Computed values

According to r2SCAN+rVV10 on rescaled r2SCAN geometries, carbon interstitial migration in RuO2 (ruthenium oxide) [P42/mnm, #136] (remark: not checked against measurements; run without spin, though r2SCAN would give the crystal moments; one hop wasn't confirmed by a DFT saddle, so a barrier may be higher) has an Em along [001] (no ZPE) of 1.04 eV and a ZPE-corrected migration barrier in the [001] direction (ZPE from r2SCAN) of 1.00 eV.

At the HSE06 ΔSCF on r2SCAN+rVV10 geometries level, a Si atom (bonded to H and 3 N) of intact adsorbed SiH(NMe2)3 on Ge(100)-p(2×2) (clean, buckled dimers) (surface coverage 0.78 nm⁻²) (remark: not checked against measurements) shows a Si 2p3/2 core-level binding energy shift relative to Si bonded to H and 3 N in SiH(NMe2)3 vapor of 1.26 eV.

At the DFT-PBEsol level, wurtzite-type ZnO with sodium substituted on 4.17% and boron on 4.17% of the cation sites (zero pressure, single Zn44Na2B2O48 SQS realization, uniform (no nucleation or domain walls) switching through the layered hexagonal structure) (remark: the same calculation in r2SCAN+rVV10 missed its lab check; real films switch at far lower fields) shows an Ec,int from the path's maximum slope, forward direction of 23.6 MV/cm and an intrinsic coercive field from max. dE/dP along the path, backward switching of 23.4 MV/cm.

According to rev-vdW-DF2, a single adsorbed Pd atom on α-cristobalite SiO2(101) with 4.9 F per nm² of surface (adsorbed without reacting with the surface) (remark: the same calculation in r2SCAN+rVV10 missed its lab check; an atom lies within the surface) has an Eb = E_slab + E_atom − E_slab+atom of 0.60 eV.

According to r2SCAN+rVV10, one Sr atom on free-standing monolayer 1H-WS2 with a vacancy of one W and all its six S neighbours (where it lands) (remark: this method missed its lab check) has a distance of the atom from the monolayer mid-plane of 1.92 Å.

According to DFT-PBEsol, a cobalt-for-aluminum substitution in wurtzite aluminium nitride (net charge +2 e) (remark: from a small supercell, whose images affect the defect strongly) has a separation between the cobalt atom and each of its 4 nearest nitrogen atoms of 1.80 Å and a k_stretch(Co–N) for the 4 nearest N atoms of 11.0 eV/Å².

According to rev-vdW-DF2, a SnS2-supported HfSSe layer (Se-Hf-S upward) in AbC AcB registry (stacking written from the bottom layer up, anion sites capitalized, lattice mismatch fully accommodated by strain) (remark: not checked against measurements) has a vacuum-aligned VBM (upper-side vacuum) of -5.899 eV and a vacuum-aligned CBM (top-side vacuum reference) of -5.370 eV.

At the harmonic transition-state theory on RPBE//rev-vdW-DF2 level, the surface reaction NbCl5* → NbCl4* + Cl* on silicon-terminated NbSi2(10-12) precovered with 3.3 N(CH3)2/nm² (slab cell with a surface area of 1.53 nm²) (remark: the saddle has no imaginary mode on a rigid slab; the surface itself rearranges; the layer rearranges into a higher form than its reference, and a lower one may exist; the search may have missed a lower arrangement of the layer; may be too fast, as any rise to the separated fragments isn't counted) shows a log₁₀ of the reaction probability per gas-surface collision at 300 °C, without blocking by the layer of -18.8.

According to ωB97M-V/SMD//B3LYP-D4 with 12 explicit outer waters, the aqueous equilibrium [In(H3SiO4)(H2O)5]²⁺ + H3SiO4⁻ ⇌ [In(H3SiO4)2(H2O)5]⁺ (ligand, in any protonation state: silicate) (remark: this method missed its lab check; the method's mean absolute error on like measurements is 2.5 log units) has a log K for binding at 25 °C of 5.6 and a standard Gibbs free energy change for the reaction at 25 °C of -31.9 kJ/mol.

At the collision-limit rate theory on CCSD(T)//ωB97X-D3(BJ) level, the protolytic elimination of HCl from RhCl3 + CH3CH2OH to form Rh(CH3CH2O)Cl2 in the gas phase (remark: the same calculation in ωB97M-V missed its lab check on rates; no saddle was found, and the real rate may be far lower; a ground state's spin is unsure) shows an upper bound on log10 k_HPL at 100 °C (k in cm³/molecule/s) of -10.3, an upper bound on log10 k_HPL at 200 °C (k in cm³/molecule/s) of -10.3, an upper bound on log10 k_HPL at 300 °C (k in cm³/molecule/s) of -10.3 and an upper bound on log10 k_HPL at 400 °C (k in cm³/molecule/s) of -10.3.

At the optB88-vdW//rev-vdW-DF2 level, the reaction Ni(iPr-dad)2* → Ni(CH3CH(CH3)NCHCHNC(CH3)CH3)(iPr-dad)* + H* on Ni(111) (iPr-dad: 1,4-diisopropyl-1,4-diazabutadiene) (remark: the same calculation in rev-vdW-DF2 missed its lab check; the barrier may be far too high, as the path may not begin at the reactant's lowest pose) shows a barrier height from the adsorbed reactant to the transition state of 0.81 eV and a saddle-point energy with respect to the gaseous reactant of -2.23 eV.

At the r2SCAN+rVV10 on r2SCAN geometries level, Ag_i in Si-rich a-SiN:H with 13 at.% H (charge q = +1, EF − E_VBM = Eg/2, mean of the per-cell minimum-energy sites) (remark: not checked against measurements; the glass is a bond-switching model) shows a dissolution energy relative to bulk Ag of 1.80 eV and a solution energy relative to a free silver atom of -1.37 eV.